compound	symmetry	system	method	remark	result
S_Sc substitutional defect at the coincidence-site interface of Al3Sc(111) and TiN(111), the latter Ti-terminated	-	one solute atom per 0.87 nm², matched at 1:4 surface cells, rotated by 0°, TiN strained by -3.4% and -3.4%	RPBE	the same calculation in r2SCAN missed its lab check; an idealized interface, with no sites tried inside the TiN; the conductor would break within itself first	Rice-Wang ΔW_sep per solute, solute retained on the cleaved TiN surface (< 0 embrittling) -1.32 eV
polar orthorhombic (Pca21) ZrO2 with Mg on 3.12% of the cation sites and compensating vacancies on 1.56% of the O sites	-	(001) film at -2% biaxial strain, one quasi-random Zr31MgO63 cell, uniform polarization reversal with oxygen crossing the cation planes, through Pbcm	DFT-PBEsol	the same calculation in r2SCAN+rVV10 missed its lab check; real films switch at far lower fields	intrinsic coercive field for forward switching, from the steepest slope of the energy path 14.2 MV/cm; intrinsic coercive field from the maximum slope of the switching path, backward 14.2 MV/cm
Sc3Cu4Si4	Immm, orthorhombic	r2SCAN structure, axes a < b < c	LAK	-	areal ballistic conductance for transport normal to the (111) plane 0.308 ×10¹⁵ S/m²
monocation [Mo(OH)3(H2O)3]⁺ in water solution	-	distorted octahedral, triplet	B3LYP-D4/C-PCM with no outer waters	-	r(O–H) for the most positive H 0.974 angstrom; ZPE 300.4 kJ mol⁻¹; molybdenum coordination number (CN) 6
NbOI2-structured monolayer NbOBr2	-	at -2% biaxial strain, relaxed from a polar start	DFT-PBEsol	not checked against measurements; it has no polar well	theoretical band gap Eg 0.73 eV
4H-SiC	-	Cr replacing Si, on the 2b site with 4 C neighbours at a mean 1.89 Å	DFT-HSE06	-	closest chromium–carbon distance, charge state +1 1.89 angstrom; Δr(Cr) from the lattice site, q = +1 0.01 angstrom; closest chromium–carbon distance, charge state 0 1.94 angstrom; Δr(Cr) from the lattice site, q = 0 0.01 angstrom; closest chromium–carbon distance, charge state -1 1.99 angstrom; Δr(Cr) from the lattice site, q = -1 0.02 angstrom
amorphous SiO2 with 4.1×10¹⁴ OH/cm²	-	GeH4 adsorbed, 1.45 nm² cell	r2SCAN+rVV10	one patch of a glass that a learned potential made; the reference surface relaxed to a lower form; the slab has a lower form	adsorption-induced change in cell dipole moment, positive with the positive end outward -0.05 e Å; ZPE correction to the adsorption energy 0.04 eV; harmonic entropy change of adsorption, ΔS_ads(250 °C, 1 bar) -116 J/(mol K)
thermal ALD process for TaSi2 with TaCl5 as the first precursor and SiH3N(CH3)2 as the second reactant on Si-terminated TaSi2(10-12)	-	doses: 10 Pa for 2 s then 100 Pa for 10 s, with 5 s purges	a mean-field microkinetic model on RPBE//rev-vdW-DF2 (worse than guessing on published processes)	this model missed its lab check; some by-products' volatility is assumed; saturation is unsure, as dense layers rebuild the surface; no growth of TaSi2; that may be false, as this functional puts deposition too far uphill	net per-cycle Si growth at 100 °C 0.00 atoms/nm²; net per-cycle Ta growth at 100 °C 0.00 atoms/nm²; net per-cycle Si growth at 200 °C 0.00 atoms/nm²; net per-cycle Ta growth at 200 °C 0.00 atoms/nm²; net per-cycle Si growth at 300 °C 0.00 atoms/nm²; net per-cycle Ta growth at 300 °C 0.00 atoms/nm²